DFT results

a ferroelectric o-phase (Pca21) ZrO2 (001) layer between two grounded Ti-terminated TiC (111) contacts (8 cation planes thick, rock-salt TiC strained to fit the film, abrupt single-domain model, polarization counted from cubic fluorite) was studied in r²SCAN+rVV10 (remark: not checked against measurements; the film became distorted at an interface), where its ratio of the out-of-plane polarization in the middle of the film to that of the bulk equals 98 %.
a shorted capacitor of polar (Pca21) ZrO2 (111) between Ru(0001) electrodes (10 cation planes thick, hcp Ru strained to fit the film, abrupt single-domain model, polarization counted from cubic fluorite) was studied in r²SCAN+rVV10 (remark: not checked against measurements), where its ratio of the out-of-plane polarization in the middle of the film to that of the bulk equals 107 %.
Within r²SCAN+rVV10, a PbZr0.5Ti0.5O3(001) thin-film capacitor (polar tetragonal P4mm phase) with O-terminated IrO2(101) electrodes at zero bias (short circuit) (11 cation planes thick, ending in PbO, ordered alloy, rutile IrO2 strained to fit the film, single domain) (remark: not checked against measurements; the electrode is strained by up to 5.9%; an interface reacted) is found to have a ratio of the out-of-plane polarization in the middle of the film to that of the bulk of 95 %.